Calculated properties

| compound | space group | functional | result |
|---|---|---|---|
| C$_{2}$H$_{10}$Br$_{2}$N$_{4}$OS$_{2}$ | P2/c | r2SCAN+rVV10 | elastic constant (C46) -0.6 GPa |
| MnPt4Cu3 | I4/mmm | r2SCAN | elastic constant (C11) 284 GPa; elastic constant (C12) 172 GPa; elastic constant (C13) 174 GPa; elastic constant (C33) 237 GPa; elastic constant (C44) 98.2 GPa; elastic constant (C66) 107 GPa |
| Ba$_{2}$V$_{4}$Te$_{3}$O$_{18}$ | C2/c | r2SCAN | elastic constant (C46) 3.1 GPa |
| Cu$_{2}$Fe$_{5}$(PO$_{4}$)$_{6}$ | P$\bar{1}$ | r2SCAN+U | elastic constant (C45) 1.4 GPa; elastic constant (C46) -3.8 GPa; elastic constant (C56) 1.5 GPa |
| ZnAl$_{2}$Te$_{3}$Se | P1 | r2SCAN+rVV10 | elastic constant (C44) 33.0 GPa; elastic constant (C55) 33.0 GPa; elastic constant (C66) 32.0 GPa; elastic constant (C14) 0.3 GPa; elastic constant (C15) -4.3 GPa; elastic constant (C16) 3.2 GPa |
| YPt5Ga2 | Immm | r2SCAN | elastic constant (C11) 211 GPa; elastic constant (C12) 153 GPa; elastic constant (C13) 129 GPa; elastic constant (C22) 316 GPa; elastic constant (C23) 165 GPa; elastic constant (C33) 226 GPa |
| ZrFeAs2 | P4/nmm | r2SCAN | elastic constant (C11) 190 GPa; elastic constant (C12) 118 GPa; elastic constant (C13) 80.0 GPa; elastic constant (C33) 189 GPa; elastic constant (C44) 53.2 GPa; elastic constant (C66) 88.7 GPa |
| lithiowodginite (LiTa$_{3}$O$_{8}$) | - | r2SCAN | elastic constant (C44) 73.5 GPa; elastic constant (C55) 77.9 GPa; elastic constant (C66) 66.5 GPa; elastic constant (C15) 9.7 GPa; elastic constant (C25) 9.2 GPa; elastic constant (C35) 10.5 GPa |
| Ag$_{6}$Zn$_{5}$Ga | Cmmm | r2SCAN | elastic constant (C11) 166 GPa; elastic constant (C12) 48.1 GPa; elastic constant (C13) 102 GPa; elastic constant (C22) 165 GPa; elastic constant (C23) 103 GPa; elastic constant (C33) 108 GPa |
| AlP3N3HBr4Cl6 | P-1 | r2SCAN+rVV10 | elastic constant (C44) 5.7 GPa; elastic constant (C55) 3.8 GPa; elastic constant (C66) 5.9 GPa; elastic constant (C14) -0.1 GPa; elastic constant (C15) 1.0 GPa; elastic constant (C16) 0.9 GPa |
| AgMgScF$_{6}$ | P$\bar{3}$1c | r2SCAN | elastic constant (C11) 111 GPa; elastic constant (C12) 66.7 GPa; elastic constant (C13) 36.2 GPa; elastic constant (C33) 44.0 GPa; elastic constant (C44) 13.4 GPa; elastic constant (C15) 5.2 GPa |
| Cu$_{2}$Co(AsO$_{4}$)$_{2}$ | P$\bar{1}$ | r2SCAN+U | elastic constant (C11) 152 GPa; elastic constant (C12) 58.2 GPa; elastic constant (C13) 60.5 GPa; elastic constant (C22) 103 GPa; elastic constant (C23) 49.4 GPa; elastic constant (C33) 172 GPa |
| Al$_{2}$Se$_{5}$ | C2/m | r2SCAN+rVV10 | elastic constant (C44) 22.7 GPa; elastic constant (C55) 10.1 GPa; elastic constant (C66) 8.6 GPa; elastic constant (C15) -0.1 GPa; elastic constant (C25) -2.3 GPa; elastic constant (C35) 6.5 GPa |
| SmIrIn$_{2}$ | Cmcm | r2SCAN | elastic constant (C44) 46.6 GPa; elastic constant (C55) 72.2 GPa; elastic constant (C66) 23.1 GPa |
| ScVSbO$_{6}$ | C2/c | r2SCAN+U | elastic constant (C44) 93.9 GPa; elastic constant (C55) 99.2 GPa; elastic constant (C66) 102 GPa; elastic constant (C15) -9.9 GPa; elastic constant (C25) 13.4 GPa; elastic constant (C35) 5.4 GPa |
| CsSF$_{5}$ | P2$_{1}$/m | r2SCAN | elastic constant (C44) 5.0 GPa; elastic constant (C55) 3.7 GPa; elastic constant (C66) 8.5 GPa; elastic constant (C15) -0.9 GPa; elastic constant (C25) 1.5 GPa; elastic constant (C35) -4.0 GPa |